DFT results

DFT (PBEsol) gives Pd (Fm-3m) (at 2 GPa) a lattice constant a of 3.863 Å, a density of 12.26 g/cm³, a mean distance to the nearest neighbour of 2.731 Å, a shortest distance from Pd to its first shell of neighbours of 2.731 Å, a longest distance from Pd to its first shell of neighbours of 2.731 Å and a change in volume of -0.949 %. Experimentally, Pd (Fm-3m) at ambient pressure has a density of 12.02 g/cm³ (wrought metal). Experimentally, Pd (fcc, Fm-3m) at ambient pressure has a = 3.89 Å (298 K).